Simulation summary

InGaZnO4 (P2/m, monoclinic), lithium-vacancy pair (LiZn–VIn), ordered cation arrangement, at the In site with 6 O nearest neighbours, mean distance 2.19 Å, net magnetization 1 μB in charge state -1 and 2 μB in charge state -2, metastable structure in charge state -1; DD-r²SCAN (remark: may be a broken-symmetry spin state; one charge is never the lowest (negative U)); (2−/−) CTL above the VBM 1.53 eV; (2−/−) CTL below the CBM 2.55 eV